Compound & System & Functional & Remark & Pair interaction energy at an interatomic distance of 0.8 Å [eV] & Pair interaction energy at an interatomic distance of 0.9 Å [eV] & Pair interaction energy at an interatomic distance of 1 Å [eV] \\
\hline
neutral Tc atom interacting with a neutral Re atom in vacuum & pair energy minus the sum of the isolated-atom energies, lowest state found & scalar-relativistic ωB97M-V & not checked against measurements & 641.5 & 376.3 & 222.8 \\